compound & space group & functional & magnetic moment [μB per atom] \\
\hline
BaSrZr2O6 & Imm2 & DFT-r2SCAN & 0.00 \\
potassium hexafluororhenate(IV) & P$\bar{3}$m1 & r²SCAN+rVV10 & 0.00 \\
CsF$_{6}$NaTh & R$\bar{3}$ & DFT-r2SCAN & 0.00 \\
INb & P6$_{3}$/m & r²SCAN+rVV10 & 0.00 \\